fluorinated wurtzite ZnO(10-10), with 11.9 F per nm², surface F atom (bonded to Zn, and to Mo of the adsorbate; 0.1 Å below the adsorbate-free surface's top heavy atom) beside intact adsorbed MoO2Cl2, coverage 0.75 per nm²; PBEsol ΔSCF on r2SCAN+rVV10 geometries (remark: its lab check passed, but had no case like this; the surface is metastable, as it has a lower form; partly dissociated, with a bond stretched by over 18%; at best metastable, as a reacted form is lower; a bond of the surface opens); F 1s core ionization energy (relative to the vacuum level of the surface with no adsorbate, calibrated using one experimental peak) 691.26 eV
bare (-111) surface of monoclinic ZrO2, O atom (bonded to H and O, and to Zr of the surface; donating an H bond to O) of intact adsorbed H2O2, adsorption density 0.75 nm⁻²; r2SCAN ΔSCF on r2SCAN+rVV10 geometries (remark: not checked against measurements; at best metastable, as a reacted form is lower; less sure, as electrons probably drifted into a level that the hole pulls down); O 1s binding energy shift relative to the O atom bonded to H and O in gas-phase H2O2 -2.38 eV; O 1s CLS final-state component relative to gas-phase H2O2 O bound to H and O -2.70 eV
amorphous In-Ga-Zn oxide (In:Ga:Zn = 3:1:1), Ga atom (bonded to 5 O; 3.77 Å from the defect) at an O vacancy with one H 2.8 Å away (charge -1; as H on metal; the missing O was bonded to 3 In; the metals nearest to the vacant site are In at 1.6 Å, In at 1.8 Å, In at 2.3 Å, In at 3.2 Å and Ga at 3.6 Å); HSE06 on r2SCAN geometries (remark: such values missed their lab check; a learned potential made the glass; it may ionize in a larger cell; metals trap two of the electrons, and in HSE06 such forms are almost never as stable as charge +1); C_Q(⁷¹Ga) -26.1 MHz
TS1 of SiH(OH)2-NHSiH3 + H2O (silicon nitride cluster model, Si–N cleavage, NH3-assisted, aq.), 3 further explicit waters, etchant at 1 mol/L, associative path; at this point: Si-O forms and H transfer; ωB97M-V/SMD//B3LYP-D4; Si(central)–N(leaving) Wiberg index 0.72; IAO charge on the central Si atom 1.58 e; IAO atomic charge on the departing N atom -1.17 e; forming-bond Si–O Wiberg index 0.42